Computed values

Compound & Symmetry & System & Theory & Workfunction [eV] \\
\hline
CsTi$_2$TaS$_6$ & P6$_3$/mcm & (11$\bar{2}$2) surface plane & DFT-r2SCAN & 4.22 \\
Y$_2$RuIr & P4/mmm & (110) surface plane & DFT-r2SCAN & 3.74 \\
LiPd2Sn & Fm-3m & (221) surface & DFT-r2SCAN & 3.90 \\
TiMoN$_2$ & Pmm2 & (100) surface plane & DFT-r2SCAN & 4.74 \\
Nb$_3$Mo$_3$Hg & P4/nmm & (001) surface plane & DFT-r2SCAN & 4.26 \\
In$_2$Se & P$\bar{3}$m1 & (01$\bar{1}$2) surface plane & r²SCAN+rVV10 & 3.83 \\
ZrIr$_2$Zn & Cmcm & (001) surface plane & DFT-r2SCAN & 4.71 \\
Co3GeSi2 & P6/mmm & (20-21) surface, no spin & DFT-r2SCAN & 4.99 \\
Sr$_4$NiOsO$_8$ & Cmmm & (110) surface plane & DFT-r2SCAN & 3.51 \\
YHf2Ir2 & I4/mmm & (105) surface & DFT-r2SCAN & 3.41 \\
ReIrSi2 & P21 & (100) surface & DFT-r2SCAN & 4.99 \\
LaThB$_4$C$_2$ & R$\bar{3}$m & (10$\bar{1}$4) surface plane & DFT-r2SCAN & 2.87 \\
Sc$_3$SeS & P4/nmm & (001) surface plane & r²SCAN+D4 & 3.89 \\
Fe3PtN & Pm-3m & (111) surface & DFT-r2SCAN & 5.30 \\
V$_4$Mo$_3$Tc & Pmmm & (121) surface plane & DFT-r2SCAN & 4.24 \\
Pd7B4 & C2/c & (11-1) surface & DFT-r2SCAN & 4.45 \\